Simulation summary

| Compound | Space group | Theory | Remark | Energy relative to the composition-weighted average of TeSe2 and NbSe2 in their C2/m forms [meV per atom] |
|---|---|---|---|---|
| monoclinic Nb3TeSe8 | No. 12 | r2SCAN+D3(BJ) | doubtful: the cell and its end members may not have kept one structure | 61.65 |